Simulation summary

* Pnma NdGaO3(001) on Pm-3m SrTiO3(110): r2SCAN+rVV10 with HSE06 band edges (remark: 4f levels left out) valence band offset E_v(NdGaO₃) − E_v(SrTiO₃) -0.249 eV, conduction band offset E_c(NdGaO₃) − E_c(SrTiO₃) 2.09 eV
* SrAgP (0001) [P6₃/mmc] deposited on Li₃P (10-10) [P6₃/mmc]: r2SCAN+rVV10 with HSE06 band edges valence band offset E_v(SrAgP) − E_v(Li₃P) 1.51 eV, conduction band offset E_c(SrAgP) − E_c(Li₃P) 1.16 eV
* SrSi₆N₈ (010) [Imm2] deposited on Al₂O₃ (0001) [R-3c]: r2SCAN+rVV10 with HSE06 band edges valence band offset E_v(SrSi₆N₈) − E_v(Al₂O₃) 1.54 eV, conduction band offset E_c(SrSi₆N₈) − E_c(Al₂O₃) -2.21 eV
* P63/mmc InSe(0001) on I-42d AgGaSe2(101), fit 2: r2SCAN+rVV10 with HSE06 band edges valence band offset E_v(InSe) − E_v(AgGaSe₂) -0.189 eV, conduction band offset E_c(InSe) − E_c(AgGaSe₂) -0.455 eV
* Pnma YF3(010) on Cmce P(010): r2SCAN+rVV10 with HSE06 band edges valence band offset E_v(YF₃) − E_v(P) -6.00 eV, conduction band offset E_c(YF₃) − E_c(P) 3.92 eV
* I-42d CuAlTe2(110) on P63/mmc MoSe2(0001): r2SCAN+rVV10 with HSE06 band edges valence band offset E_v(CuAlTe₂) − E_v(MoSe₂) -0.0181 eV, conduction band offset E_c(CuAlTe₂) − E_c(MoSe₂) 0.691 eV
* BaGeO₃ (001) [P2₁2₁2₁] deposited on MoSe₂ (0001) [P6₃/mmc]: r2SCAN+rVV10 with HSE06 band edges valence band offset E_v(BaGeO₃) − E_v(MoSe₂) -1.45 eV, conduction band offset E_c(BaGeO₃) − E_c(MoSe₂) 2.66 eV
* KZnF₃ (110) [Pm-3m] deposited on SnO₂ (100) [P4₂/mnm]: r2SCAN+rVV10 with HSE06 band edges valence band offset E_v(KZnF₃) − E_v(SnO₂) -0.718 eV, conduction band offset E_c(KZnF₃) − E_c(SnO₂) 2.81 eV
* CuInS₂ (103) [I-42d] deposited on CuGaS₂ (103) [I-42d]: r2SCAN+rVV10 with HSE06 band edges valence band offset E_v(CuInS₂) − E_v(CuGaS₂) 0.0692 eV, conduction band offset E_c(CuInS₂) − E_c(CuGaS₂) -0.926 eV
* GaP (110) [F-43m] deposited on RbDyO₂ (10-14) [R-3m]: r2SCAN+rVV10 with HSE06 band edges (remark: 4f levels left out) valence band offset E_v(GaP) − E_v(RbDyO₂) 2.23 eV, conduction band offset E_c(GaP) − E_c(RbDyO₂) -0.591 eV
* Sc₄C₃ (110) [I-43d] deposited on InP (110) [F-43m]: r2SCAN+rVV10 with HSE06 band edges valence band offset E_v(Sc₄C₃) − E_v(InP) 1.76 eV, conduction band offset E_c(Sc₄C₃) − E_c(InP) 1.35 eV
* I4/mcm SrS2(112) on P4mm BaTiO3(100): r2SCAN+rVV10 with HSE06 band edges valence band offset E_v(SrS₂) − E_v(BaTiO₃) 3.07 eV, conduction band offset E_c(SrS₂) − E_c(BaTiO₃) 2.16 eV
* ZnO₂H₂ (001) [P2₁2₁2₁] deposited on SnO₂ (100) [P4₂/mnm]: r2SCAN+rVV10 with HSE06 band edges valence band offset E_v(ZnO₂H₂) − E_v(SnO₂) 0.0473 eV, conduction band offset E_c(ZnO₂H₂) − E_c(SnO₂) 2.12 eV
* P3121 BaZnO2(10-10) on Fd-3m Ge(111), fit 3: r2SCAN+rVV10 with HSE06 band edges valence band offset E_v(BaZnO₂) − E_v(Ge) -2.10 eV, conduction band offset E_c(BaZnO₂) − E_c(Ge) 1.21 eV
* MgMoN₂ (0001) [P6₃/mmc] deposited on RbBr (100) [Fm-3m]: r2SCAN+rVV10 with HSE06 band edges valence band offset E_v(MgMoN₂) − E_v(RbBr) 5.63 eV, conduction band offset E_c(MgMoN₂) − E_c(RbBr) 1.55 eV
* R-3m NaHoS2(10-14) on Fm-3m NaCl(100): r2SCAN+rVV10 with HSE06 band edges (remark: 4f levels left out) valence band offset E_v(NaHoS₂) − E_v(NaCl) 2.57 eV, conduction band offset E_c(NaHoS₂) − E_c(NaCl) -1.01 eV
* MgGeAs₂ (001) [I-42d] deposited on Ba₂ZnO₃ (001) [C2/c], lattice match 2: r2SCAN+rVV10 with HSE06 band edges valence band offset E_v(MgGeAs₂) − E_v(Ba₂ZnO₃) 2.20 eV, conduction band offset E_c(MgGeAs₂) − E_c(Ba₂ZnO₃) -0.751 eV
* SiC (110) [F-43m] deposited on SrSe (100) [Fm-3m], lattice match 2: r2SCAN+rVV10 with HSE06 band edges valence band offset E_v(SiC) − E_v(SrSe) 0.500 eV, conduction band offset E_c(SiC) − E_c(SrSe) -0.216 eV
* NaBr (100) [Fm-3m] deposited on CuI (100) [F-43m]: r2SCAN+rVV10 with HSE06 band edges valence band offset E_v(NaBr) − E_v(CuI) -2.57 eV, conduction band offset E_c(NaBr) − E_c(CuI) 0.211 eV
* Pa-3 MgTe2(100) on R-3c Al2O3(01-12): r2SCAN+rVV10 with HSE06 band edges valence band offset E_v(MgTe₂) − E_v(Al₂O₃) 4.02 eV, conduction band offset E_c(MgTe₂) − E_c(Al₂O₃) -2.43 eV
* AlInN₂ (110) [Pmc2₁] [wurtzite (10-10)] deposited on SrZn₂As₂ (10-11) [P-3m1]: r2SCAN+rVV10 with HSE06 band edges valence band offset E_v(AlInN₂) − E_v(SrZn₂As₂) -1.88 eV, conduction band offset E_c(AlInN₂) − E_c(SrZn₂As₂) -0.453 eV
* Au₂O₃ (110) [Fdd2] deposited on Ge (110) [Fd-3m], lattice match 2: r2SCAN+rVV10 with HSE06 band edges valence band offset E_v(Au₂O₃) − E_v(Ge) -1.63 eV, conduction band offset E_c(Au₂O₃) − E_c(Ge) 0.198 eV
* Fd-3m ZnAl2O4(111) on P63/mmc WSe2(0001): r2SCAN+rVV10 with HSE06 band edges valence band offset E_v(ZnAl₂O₄) − E_v(WSe₂) -0.333 eV, conduction band offset E_c(ZnAl₂O₄) − E_c(WSe₂) 4.29 eV
* ZnSe (111)A [F-43m] deposited on RbHoO₂ (10-14) [R-3m], lattice match 2: r2SCAN+rVV10 with HSE06 band edges (remark: 4f levels left out) valence band offset E_v(ZnSe) − E_v(RbHoO₂) 1.99 eV, conduction band offset E_c(ZnSe) − E_c(RbHoO₂) -0.730 eV
* Fm-3m Na2Te(111) on P63/mmc MoSe2(0001): r2SCAN+rVV10 with HSE06 band edges valence band offset E_v(Na₂Te) − E_v(MoSe₂) 0.637 eV, conduction band offset E_c(Na₂Te) − E_c(MoSe₂) 1.96 eV
* Ca₃Ti₂O₇ (110) [Cmc2₁] deposited on Rb₂Se (111) [Fm-3m]: r2SCAN+rVV10 with HSE06 band edges valence band offset E_v(Ca₃Ti₂O₇) − E_v(Rb₂Se) -2.78 eV, conduction band offset E_c(Ca₃Ti₂O₇) − E_c(Rb₂Se) -1.37 eV
* ZnF₂ (100) [P4₂/mnm] deposited on HfSe₂ (0001) [P-3m1]: r2SCAN+rVV10 with HSE06 band edges valence band offset E_v(ZnF₂) − E_v(HfSe₂) -4.07 eV, conduction band offset E_c(ZnF₂) − E_c(HfSe₂) 1.09 eV
* TlAgTe (001) [Pnma] deposited on MgS (100) [Fm-3m]: r2SCAN+rVV10 with HSE06 band edges valence band offset E_v(TlAgTe) − E_v(MgS) 1.70 eV, conduction band offset E_c(TlAgTe) − E_c(MgS) -1.26 eV
* I-42m Cu2HgGeS4(103) on I-42d CuGaSe2(103): r2SCAN+rVV10 with HSE06 band edges valence band offset E_v(Cu₂HgGeS₄) − E_v(CuGaSe₂) -0.178 eV, conduction band offset E_c(Cu₂HgGeS₄) − E_c(CuGaSe₂) -0.458 eV
* BaAgSb (10-12) [P6₃/mmc] deposited on RbTmS₂ (10-11) [R-3m]: r2SCAN+rVV10 with HSE06 band edges (remark: 4f levels left out) valence band offset E_v(BaAgSb) − E_v(RbTmS₂) 3.01 eV, conduction band offset E_c(BaAgSb) − E_c(RbTmS₂) 0.184 eV
* Bi₂O₂Se (101) [I4/mmm] deposited on CeO₂ (111) [Fm-3m]: r2SCAN+rVV10 with HSE06 band edges valence band offset E_v(Bi₂O₂Se) − E_v(CeO₂) 2.20 eV, conduction band offset E_c(Bi₂O₂Se) − E_c(CeO₂) -0.325 eV
* I4/mmm Ba2ZnN2(001) on Fm-3m SrTe(100): r2SCAN+rVV10 with HSE06 band edges valence band offset E_v(Ba₂ZnN₂) − E_v(SrTe) 1.66 eV, conduction band offset E_c(Ba₂ZnN₂) − E_c(SrTe) 0.646 eV